At the r²SCAN+rVV10 on rescaled r²SCAN geometries level, a P$_\text{i}$ center in TiC (Fm-3m) (host C forced off its site and replaced there by P, exposed to 1 bar PH$_3$ + 1 bar H$_2$, compound formation suppressed) (remark: not checked against measurements; the lowest interstitial has a host atom off its site, which may take a high barrier to reach; in the undisturbed crystal it would dissolve less, bind to vacancies more strongly and perhaps move faster) shows a log10 of the solubility in P atoms per host atom (100 °C) of -53.0, a log10 of the solubility in P atoms per host atom (400 °C) of -28.7 and a log10 of the solubility in P atoms per host atom (800 °C) of -17.3.